Computed values

According to r2SCAN+D3(BJ), AuCdSn$_{2}$ (P$\bar{6}$m2) (P-6m2 order with 25% unlike pairs) has a density of states within about 0.4 eV of the Fermi level of 0.410 states/eV per atom.
At the PBEsol level, CoMnNi$_{2}$ (Pmmm) (+0.5% uniaxial strain along [100]) shows a density of states within about 0.4 eV of the Fermi level of 1.270 states/eV per atom, a largest spin moment on one atom of 2.755 μB, an energy relative to the unstrained cell of 0.223 meV/atom and a uniaxial stress, positive in tension of 1.424 GPa.
At the LDA level, orthorhombic NiSiTi (Pnma) (+3% biaxial strain in the (100) plane, other dimensions held) shows a density of states within about 0.4 eV of the Fermi level of 0.642 states/eV per atom.
According to PBE, cubic spinel nickel cobaltite has a density of states within about 0.4 eV of the Fermi level of 0.558 states/eV per atom, a spin polarisation near the Fermi level of -63.47 % and a largest spin moment on one atom of 1.283 μB.
According to LDA, ordered Hf$_{0.75}$Zr$_{0.25}$Se$_{0.75}$S$_{0.25}$Te (Cm) (+0.8% uniaxial strain along [010]) has a density of states within about 0.4 eV of the Fermi level of 0.232 states/eV per atom.
According to PBE, ordered Hf$_{0.75}$Ti$_{0.25}$N (P2$_{1}$/m) (+2.4% biaxial strain in the (100) plane, other dimensions held) has a density of states within about 0.4 eV of the Fermi level of 0.339 states/eV per atom.
According to PBEsol, TiW2NbO8 (P2/m) (+1% biaxial strain in the (010) plane) has a density of states within about 0.4 eV of the Fermi level of 0.475 states/eV per atom, an energy relative to the unstrained cell of 3.125 meV/atom and a mean in-plane stress, positive in tension of 4.719 GPa.
According to LDA, AuGaSb$_{2}$Te$_{5}$ (P$\bar{3}$m1) has a density of states within about 0.4 eV of the Fermi level of 0.485 states/eV per atom.